SevenNet-0 (machine-learned potential) run on monoclinic TaW (P2/m) finished: formation energy = -0.2 eV per atom
rVV10 run on trigonal Sc2Ge2Se5 (P-3m1) finished: volume = 24 Å³ per atom
PBEsol run on monoclinic ordered Mg0.4Cd0.2Zn0.4O (Cm), magnesium-site yttrium (site 2 of 2), 25% Y finished: theoretical widest gap near the Fermi level = 1.080 eV, theoretical gap between filled and empty levels = 0.000 eV
PBEsol run on orthorhombic ordered TaW1.5Mo0.5 (Cmm2), tungsten-site bismuth (next to 2 Ta and 6 W), 16.7% Bi finished: density of states within about 0.4 eV of the Fermi level = 0.655 states/eV per atom
PET-OMAD-S (machine-learned potential) run on α-Ti(0001) surface, 4.6 Å film finished: surface energy = 1.8 J/m² [expt.: Ti (P63/mmc): mean surface energy = 1.7 J/m²]
PBEsol run on tetragonal ordered Ba0.5Sr0.5HfO3 (I-42m) finished: lattice constant a = 5.790 Å, lattice constant c = 8.296 Å, density = 8.095 g/cm³, mean distance to the nearest neighbour = 2.199 Å, shortest distance between two atoms = 2.073 Å
rev-vdW-DF2 run on monoclinic ordered WSe0.5Te1.5 (C2/m) finished: lattice constant a = 28.42 Å, lattice constant b = 3.477 Å, lattice constant c = 6.014 Å, density = 9.455 g/cm³, mean distance to the nearest neighbour = 2.642 Å, β of the conventional cell = 101.3 °
LDA run on monoclinic ordered AlTa0.5Nb0.5O4 (Cm), neutral vacant oxygen site (site 4 of 8), 36-atom cell, from the pure elements (remark: doubtful: it includes the strain energy of another functional's geometry) finished: formation energy = 7.0 eV
PBE run on C49-TiSi2(001) surface, 7.2 Å film finished: surface energy = 1.6 J/m²
PET-OMAD-S (machine-learned potential) run on luzonite-type In0.25Ga0.75P finished: energy of mixing from InP and GaP in the F-43m structure = 18.98 meV/atom
MACE-MPA-0 (machine-learned potential) run on monoclinic ordered SnGe0.5Si1.5N4 (Pm), neutral vacant nitrogen site (site 8 of 8), 28-atom cell, from the pure elements finished: formation energy = 4.2 eV
PBEsol run on triclinic Ga3AsPSb (P1) finished: theoretical band gap = 0.3 eV
PET-OMAD-S (machine-learned potential) run on orthorhombic ordered Hf0.5Zr0.5Si (Pmn2_1) finished: lowest optical phonon at the zone centre (negative if imaginary) = 111.8 cm⁻¹
r2SCAN run on tetragonal Sc2TaVO8 (I-4) finished: formation energy = -3.3 eV per atom
PBE+D3(BJ) run on rhombohedral Sb2Se2Te (R-3m), nanosheet, 3 layers finished: ionization potential = 5.0 eV
PET-MAD-S 1.6 (machine-learned potential) run on MoSi2C3 (P3m1), P substituting for C (site 1 of 6), 1 in 24 finished: substitution energy = -0.4 eV